Calculated properties

| Crystal | Space group | Case | Functional | Remark | Isotropic hyperfine parameter a for zirconium-91 [MHz] |
|---|---|---|---|---|---|
| monoclinic ZrO2 | P21/c | Ca on Zr's site next to N on O's site, charge +2, spin 1/2, on the O site with 3 Zr at a mean 2.09 Å, about C1 symmetry, nucleus: Zr with 7 O at 2.04 to 2.32 Å, 3.12 Å from the atom with the most spin | DD-PBE0 on HSE06 geometries | the isotropic part is numerically unsure by about 3 MHz; the isotropic part lacks core polarization | -14.6 |